Simulation summary

hydroxylated α-quartz SiO2(10-10) with 7.6 vicinal silanols nm⁻², etch step (*O)3Si(OH) + HF(g) + H2O(g) → (*O)3SiF + H2O(g) + H2O(g) (HF replacing OH, with H2O as the proton's relay), 1.31 nm² cell by HSE06-D3(BJ)//r²SCAN+rVV10 with a CCSD(T) cluster correction (remark: not checked against measurements) → co-adsorption energy of the two reactant molecules (negative if bound) -1.17 eV, energy of the separated products relative to the separated reactants 0.03 eV, ΔE_rxn from isolated reactants to adsorbed products (before desorption) -1.33 eV, total desorption energy of the two gaseous products 1.37 eV
amorphous Si3N4 functionalized with NH2 (4.3/nm²) and NH (4.3/nm²), etch step (*N)Si(OH)3 + H2O(g) + H2O(g) → *NH + H2O(g) + Si(OH)4(g) (H2O breaking the last Si-N back bond, with a second H2O as the proton's relay; once the site has reacted with 2 H2O), at the Si that starts bonded to O at 1.62, O at 1.64, O at 1.64 and N at 1.75 Å, whose 1.75 Å bond breaks, 1.16 nm² cell by HSE06-D3(BJ)//r²SCAN+rVV10 (remark: not checked against measurements; one patch of a glass that a learned potential made; one site of one small amorphous model; the surface is metastable, as it has a lower form) → co-adsorption energy of the two reactant molecules (negative if bound) -1.25 eV